Simulation summary

[PBEsol] Hf2N3Zr2 [C2/m, no. 12] (remark: without LO-TO splitting): highest-frequency Γ mode without LO–TO splitting = 569 cm^-1
[r2SCAN] AuMg2Rh [P4/mmm, no. 123], neutral Rh vacancy (V_Rh), 32-atom cell: density of electronic states g(E) within roughly 0.4 eV on either side of the Fermi level = 0.289 states/eV per atom
[EAM (force field)] Co3FePd2 [P-3m1, no. 164]: G_VRH = 57.31 GPa, modulus of elasticity (Hill average) = 154.8 GPa, elastic stiffness coefficient c11 = 270.0 GPa, elastic stiffness coefficient c12 = 132.9 GPa, elastic stiffness coefficient c13 = 113.9 GPa, elastic stiffness coefficient c33 = 293.0 GPa
[GAM] In8Al, (100) film, about 10 Å thick, with Cd for the outermost In (remark: doubtful): work function = 3.77 eV
[OFR2] Y4Ir3Au [P4/mmm], Ta substituting for Y (13-fold site), 6.25% Ta: density of electronic states g(E) within roughly 0.4 eV on either side of the Fermi level = 0.552 states/eV per atom
[optB88-vdW] AsCdK [P4/nmm, no. 129], (100)-oriented surface, 6.8 Å film: ionization potential (IP) = 3.43 eV
[r2SCAN] ordered Cs0.5K0.5ZnSb [C2/m, no. 12]: volume per atom = 33.9 Å³ per atom
[r2SCAN+D4] Ba8CaSe3Te6 [P31m, no. 157] (remark: doubtful: it includes the strain energy of another functional's geometry): ΔE_mix vs. P-3m1 Ca3SeTe2 and P-3m1 Ba3SeTe2 = 19.01 meV atom⁻¹
[r2SCAN] Al3Co2Ni [Cmmm, no. 65]: density of electronic states g(E) within roughly 0.4 eV on either side of the Fermi level = 0.336 states/eV per atom, near-EF spin polarization = 37.73 %, G_VRH = 111.0 GPa, modulus of elasticity (Hill average) = 275.7 GPa, largest local spin magnetic moment μ_spin = 0.760 Bohr magnetons, Poisson's ratio (Voigt–Reuss–Hill average) = 0.242
[r2SCAN] HfV2MoO10 [Pmn21], Nb substituting for V (site 2 of 2), 1 in 4: substitution energy E_sub = -0.61 eV
[HSE06] Ba3Al2Sn2 [Immm] (remark: doubtful: it includes the strain energy of another functional's geometry): formation enthalpy = -0.60 eV/atom
[HISS] YNbSn [P4/nmm], (100) surface, 4.2 Å film: theoretical electronic band gap = 0.00 eV
[r2SCAN] ordered In0.875Ga0.125P0.5As0.5 [Pmm2, no. 25], S atom occupying an As lattice site (S_As) (next to 4 In), 1 in 8: unit-cell parameter a = 8.432 Å, lattice parameter b = 8.406 Å, c lattice constant = 5.971 Å, average distance from the dopant site to its 4 nearest neighbors = 2.649 Å, relative change in volume per atom = 0.564 %
[HSE06] BaSr3Ca4Sn4 [Pm]: average distance between Ba and its 16 nearest neighbours = 4.044 Å, average distance between Sr and its 16 nearest neighbours = 4.022 Å
[PBEsol] IrCu2In3 [C2/m]: volume per atom = 16.4 Å³ per atom
[HSE06] InPt3 [C2/m, no. 12], neutral H interstitial (H_i), 32-atom cell: density of electronic states g(E) within roughly 0.4 eV on either side of the Fermi level = 0.399 states/eV per atom
[SCAN] BrCl2Cs3 [P-3m1, no. 164], (10-10)-oriented surface, 12.8 Å film (remark: doubtful: it includes the strain energy of another functional's geometry): γ_surf = 0.30 J/m²
[PBEsol] InLaMgZn [F-43m, no. 216]: formation enthalpy = -0.35 eV/atom
[LDA] Al2SiTe [I-42d, no. 122] (remark: doubtful: it includes the strain energy of another functional's geometry): formation enthalpy = -0.11 eV/atom
[HSE06] GeHfTi [P4/nmm, no. 129], Nb atom occupying a Hf lattice site (Nb_Hf), 1 in 8: density of electronic states g(E) within roughly 0.4 eV on either side of the Fermi level = 0.569 states/eV per atom
[PBEsol] Pt3Ru [P4/mmm, no. 123]: formation enthalpy = -0.02 eV/atom
[HSE06] As3Ga5InSb3 [Pmm2, no. 25]: theoretical largest eigenvalue gap in the neighborhood of the Fermi level = 0.557 eV, theoretical energy gap between occupied and unoccupied states = 0.557 eV
[PBEsol] AsAuSr [P-6m2, no. 187], neutral antisite As on the Au sublattice (As_Au), 24-atom cell, from the pure elements: E_form = 0.94 eV
[SCAN+rVV10] Ba2Ga3Si [P-6m2], Sb substituting for Si, 1 in 4: density of electronic states g(E) within roughly 0.4 eV on either side of the Fermi level = 0.469 states/eV per atom
[HSE06] Al2Au5Zn2 [C2/m, no. 12], (001)-oriented surface, 15.5 Å film: density of electronic states g(E) within roughly 0.2 eV on either side of the Fermi level = 0.215 states/eV per atom
[PET-OMat-S (machine-learned potential)] Al6Co5Cu [Cmmm, no. 65], neutral Co vacancy (V_Co) (site 2 of 3), 36-atom cell, from the pure elements: E_form = 1.22 eV
[r2SCAN] AgAuMgZr [F-43m, no. 216], neutral Zr vacancy (V_Zr), 32-atom cell: density of electronic states g(E) within roughly 0.4 eV on either side of the Fermi level = 0.531 states/eV per atom
[r2SCAN] As2CaPd [Cmcm, no. 63], (001)-oriented surface, 6.9 Å film: mean nearest-neighbor separation = 2.606 Å, film thickness (nucleus to nucleus) = 5.013 Å, shortest interatomic distance d_min = 2.403 Å
[PBEsol] CoNi5Pt6 [P4/mmm, no. 123]: density of electronic states g(E) within roughly 0.4 eV on either side of the Fermi level = 1.420 states/eV per atom, near-EF spin polarization = -40.34 %, largest local spin magnetic moment μ_spin = 1.974 Bohr magnetons
[r2SCAN] Sc12FeAl3 [P4/mmm] (remark: doubtful: the cell isn't fully relaxed): density of electronic states g(E) within roughly 0.4 eV on either side of the Fermi level = 0.966 states/eV per atom, near-EF spin polarization = 34.33 %, largest local spin magnetic moment μ_spin = 3.136 Bohr magnetons
[r2SCAN+SOC] PtSn2 [P21/c, no. 14], (010)-oriented surface, 9.9 Å film (remark: doubtful: it includes the strain energy of another functional's geometry): γ_surf = 0.87 J/m²
[TPSS] Bi2O7Si2 [C2/m, no. 12]: volume per atom = 14.2 Å³ per atom